{"formula": "PdNiSi2", "sg": "Pmn21", "xc": "MACE-MPA-0 (machine-learned potential)", "Hill shear modulus [GPa]": 66.63, "E_VRH [GPa]": 175.4}
{"formula": "NaCl-type lanthanum antimonide", "case": "neutral La vacancy, 32-atom cell, Sb-rich growth conditions", "xc": "DFT-PBEsol", "defect formation enthalpy ΔHf [eV]": 3.1}
{"formula": "monoclinic ordered Ga1.5Al0.5O3", "sg": "Cm", "case": "Si substitutional on Ga (site 2 of 3), substitution level 1/9", "xc": "PET-OMat-S (machine-learned potential)", "substitution energy E_sub [eV]": -1.4}
{"formula": "alpha-cristobalite silicon dioxide", "sg": "P41212", "xc": "rigid-ion Morse (force field)", "bulk elastic modulus [GPa]": 17, "measured": "bulk modulus = 16.4 GPa (α-cristobalite, 298 K, adiabatic, Voigt-Reuss-Hill average)"}
{"formula": "monoclinic ordered Hg0.75Zn0.25Se0.5Te0.5", "sg": "Cm", "case": "(010) slab, t_film = 6.6 Å", "xc": "WC", "remark": "doubtful: it includes the strain energy of another functional's geometry", "surface energy per unit area [J m⁻²]": 0.3}
{"formula": "WN", "sg": "P63/mmc", "xc": "DFT-PBEsol", "N(E) within ~0.4 eV of EF [states/eV per atom]": 0.357}
{"formula": "PdTa2S3Se3", "case": "sheet", "xc": "DFT (LDA)", "N(E) within ~0.4 eV of EF [states/eV per atom]": 0.156}
{"formula": "rhombohedral CoRu", "sg": "R-3m", "case": "(11-20) slab, t_film = 9.0 Å", "xc": "DFT-r2SCAN", "remark": "doubtful", "workfunction [eV]": 4.4}
{"formula": "rhombohedral tungsten disulphide", "case": "two-dimensional structure, 2L", "xc": "HSE06@PBE", "remark": "doubtful", "electron affinity [eV]": 3.5}
{"formula": "phenacite-type germanium(IV) nitride", "case": "neutral Li interstitial, 28-site supercell", "xc": "DFT-PBEsol", "maximum displacement of a host atom from its unrelaxed position [angstrom]": 0.150}
{"formula": "cubic Ca3PI3", "sg": "I4132", "case": "neutral P vacancy, 28-site supercell", "xc": "rVV10", "theoretical max. energy gap near EF [eV]": 1.071, "theoretical occupied-unoccupied gap [eV]": 0.000}
{"formula": "orthorhombic ordered Cd0.75Zn0.25Te", "sg": "Amm2", "xc": "HSE06@PBE", "theoretical band-gap energy [eV]": 1.4}
{"formula": "cubic ordered Cs0.25Rb0.75F", "sg": "Pm-3m", "xc": "DFT-PBEsol", "static dielectric constant κ": 8}
{"formula": "monoclinic MgPt2Al", "sg": "P21", "case": "(001) slab, t_film = 14.9 Å", "xc": "DFT-r2SCAN", "mean nearest-neighbour (NN) spacing [angstrom]": 2.566, "height difference between the highest and lowest nuclei in the film [angstrom]": 13.60, "min. internuclear distance [angstrom]": 2.460}
{"formula": "trigonal TiSnSi2O8", "sg": "P3m1", "xc": "DFT-PBE", "electron effective mass m* [m0]": 1.09}
{"formula": "double perovskite Ba2NaOsO6", "case": "Zr substitutional on Ba, substitution level 1/8", "xc": "DFT-PBE", "remark": "doubtful", "N(E) within ~0.4 eV of EF [states/eV per atom]": 0.405, "degree of spin polarisation around EF [%]": 67.14, "cell spin magnetic moment [Bohr magnetons]": 5.988, "maximum spin magnetic moment on a single atom [Bohr magnetons]": 0.761}